Compound, Space group, Functional, Result
Ag₂ZnSiSe₄, "I4̄, No. 82", "the study of doping limits (r2SCAN, against HSE06's band edges)", "upper limit of the Fermi level under n-type doping, measured down from the CBM 0.73 eV; p-type Fermi level limit above E_v 0.25 eV"
ordered K₀.₅Na₂.₅P, "Immm, No. 71", "the study of doping limits (r2SCAN+rVV10, against HSE06's band edges)", "upper limit of the Fermi level under n-type doping, measured down from the CBM -1.245 eV; p-type Fermi level limit above E_v 0.73 eV"
ZnGaSbTe, "R3m, No. 160", "the study of doping limits (r2SCAN+rVV10, against HSE06's band edges)", "upper limit of the Fermi level under n-type doping, measured down from the CBM 0.34 eV"
Ga2SiTe, I-42d, "the study of doping limits (r2SCAN, against HSE06's band edges)", "upper limit of the Fermi level under n-type doping, measured down from the CBM 0.49 eV; p-type Fermi level limit above E_v 0.06 eV; doping limit (lesser of n-type and p-type) 0.06 eV"
Dy₂Se₂S, "Immm, No. 71", "the study of doping limits (r2SCAN+rVV10, against HSE06's band edges)", "upper limit of the Fermi level under n-type doping, measured down from the CBM -1.05 eV; p-type Fermi level limit above E_v 0.69 eV"
ordered AgInTe₀.₅Se₁.₅, "C2, No. 5", "the study of doping limits (r2SCAN+rVV10, against HSE06's band edges)", "upper limit of the Fermi level under n-type doping, measured down from the CBM -0.04 eV; p-type Fermi level limit above E_v 0.13 eV; higher of the two doping limits, each measured into the gap from its band edge 0.13 eV"
Ge3Si, P-4m2, "the study of doping limits (r2SCAN, against HSE06's band edges)", "upper limit of the Fermi level under n-type doping, measured down from the CBM -0.54 eV; p-type Fermi level limit above E_v -1.62 eV; doping limit (lesser of n-type and p-type) -1.62 eV"
ordered SnTe₀.₂₅S₀.₇₅, "Pm, No. 6", "the study of doping limits (r2SCAN+rVV10, against HSE06's band edges)", "upper limit of the Fermi level under n-type doping, measured down from the CBM 0.36 eV"
PbBi₂Po₂S₂, "R3̄m, No. 166", "the study of doping limits (r2SCAN+rVV10, against HSE06's band edges)", "upper limit of the Fermi level under n-type doping, measured down from the CBM -0.34 eV; p-type Fermi level limit above E_v 0.39 eV"
smithsonite (ZnCO₃), -, "the study of doping limits (r2SCAN, against HSE06's band edges)", "upper limit of the Fermi level under n-type doping, measured down from the CBM 1.73 eV; p-type Fermi level limit above E_v 0.73 eV"
CdSnSbAs, Cc, "the study of doping limits (r2SCAN+rVV10, against HSE06's band edges)", "upper limit of the Fermi level under n-type doping, measured down from the CBM -0.58 eV; p-type Fermi level limit above E_v -0.13 eV"
ordered MgTe₀.₇₅Se₀.₂₅, "P4̄m2, No. 115", "the study of doping limits (r2SCAN+rVV10, against HSE06's band edges)", "upper limit of the Fermi level under n-type doping, measured down from the CBM -0.35 eV; p-type Fermi level limit above E_v 0.33 eV; higher of the two doping limits, each measured into the gap from its band edge 0.33 eV"
Gd2S3-type Sc2O3, Pnma, "the study of doping limits (r2SCAN, against HSE06's band edges)", "upper limit of the Fermi level under n-type doping, measured down from the CBM -0.78 eV; p-type Fermi level limit above E_v 1.04 eV"
CdAl₄Sb₄S, "R3m, No. 160", "the study of doping limits (r2SCAN+rVV10, against HSE06's band edges)", "upper limit of the Fermi level under n-type doping, measured down from the CBM 0.56 eV; p-type Fermi level limit above E_v 0.04 eV"
Lu₂Te₃, "Fddd, No. 70", "the study of doping limits (r2SCAN, against HSE06's band edges)", "upper limit of the Fermi level under n-type doping, measured down from the CBM -0.96 eV; p-type Fermi level limit above E_v -0.08 eV"
HgCd₂Se₃, "Cc, No. 9", "the study of doping limits (r2SCAN+rVV10, against HSE06's band edges)", "upper limit of the Fermi level under n-type doping, measured down from the CBM -0.62 eV; p-type Fermi level limit above E_v -0.06 eV"
CuPt-ordered Ga₀.₅Al₀.₅As, "R3m, No. 160", "the study of doping limits (r2SCAN, against HSE06's band edges)", "upper limit of the Fermi level under n-type doping, measured down from the CBM -0.34 eV; p-type Fermi level limit above E_v -0.51 eV; doping limit (lesser of n-type and p-type) -0.51 eV"
Bi5CuS8, C2, "the study of doping limits (r2SCAN+rVV10, against HSE06's band edges)", "upper limit of the Fermi level under n-type doping, measured down from the CBM -0.05 eV; p-type Fermi level limit above E_v 0.65 eV"
ZnAl₂GeN₄, "I4̄2m, No. 121", "the study of doping limits (r2SCAN, against HSE06's band edges)", "upper limit of the Fermi level under n-type doping, measured down from the CBM 1.147 eV; p-type Fermi level limit above E_v 2.06 eV"
Na₂In₂GeSe₆, "Cc, No. 9", "the study of doping limits (r2SCAN, against HSE06's band edges)", "upper limit of the Fermi level under n-type doping, measured down from the CBM 0.23 eV"
YWN₃, "C2/c, No. 15", "the study of doping limits (r2SCAN, against HSE06's band edges)", "upper limit of the Fermi level under n-type doping, measured down from the CBM -0.24 eV; p-type Fermi level limit above E_v 1.44 eV"
ordered Sr₀.₈Ca₀.₂O, "I4/m, No. 87", "the study of doping limits (r2SCAN, against HSE06's band edges)", "upper limit of the Fermi level under n-type doping, measured down from the CBM 0.01 eV; p-type Fermi level limit above E_v 0.32 eV"
Sr₃Ga₃Ge₂SbO₁₄, "P321, No. 150", "the study of doping limits (r2SCAN, against HSE06's band edges)", "upper limit of the Fermi level under n-type doping, measured down from the CBM 0.52 eV; p-type Fermi level limit above E_v 1.76 eV"
ordered Cd₀.₅Zn₀.₅Te₀.₅Se₀.₅, "R3m, No. 160", "the study of doping limits (r2SCAN+rVV10, against HSE06's band edges)", "upper limit of the Fermi level under n-type doping, measured down from the CBM -0.43 eV; p-type Fermi level limit above E_v -0.63 eV"
Cs₂SnF₆, "P3̄m1, No. 164", "the study of doping limits (r2SCAN, against HSE06's band edges)", "upper limit of the Fermi level under n-type doping, measured down from the CBM 0.72 eV; p-type Fermi level limit above E_v 0.64 eV; doping limit (lesser of n-type and p-type) 0.64 eV"
LiZnPS₄, "I4̄, No. 82", "the study of doping limits (r2SCAN, against HSE06's band edges)", "upper limit of the Fermi level under n-type doping, measured down from the CBM 1.90 eV; p-type Fermi level limit above E_v 0.89 eV"
β-Sr₂SiO₄, -, "the study of doping limits (r2SCAN, against HSE06's band edges)", "upper limit of the Fermi level under n-type doping, measured down from the CBM 0.86 eV"
ScAl7N8, Cm, "the study of doping limits (r2SCAN, against HSE06's band edges)", "upper limit of the Fermi level under n-type doping, measured down from the CBM -0.08 eV; p-type Fermi level limit above E_v 0.69 eV"
Ca₂Ta₂O₇, "P2₁, No. 4", "the study of doping limits (r2SCAN, against HSE06's band edges)", "upper limit of the Fermi level under n-type doping, measured down from the CBM 0.23 eV; p-type Fermi level limit above E_v 1.57 eV"
Ba₂SrSc₂O₆, "I4/mmm, No. 139", "the study of doping limits (r2SCAN, against HSE06's band edges)", "upper limit of the Fermi level under n-type doping, measured down from the CBM -0.02 eV; p-type Fermi level limit above E_v 0.29 eV"
NiSi₃P₄, "I4̄2m, No. 121", "the study of doping limits (r2SCAN+rVV10, against HSE06's band edges)", "upper limit of the Fermi level under n-type doping, measured down from the CBM -0.29 eV; p-type Fermi level limit above E_v -0.93 eV"
Li₂CdSnTe₄, "I4̄2m, No. 121", "the study of doping limits (r2SCAN, against HSE06's band edges)", "upper limit of the Fermi level under n-type doping, measured down from the CBM 0.232 eV; p-type Fermi level limit above E_v 0.61 eV"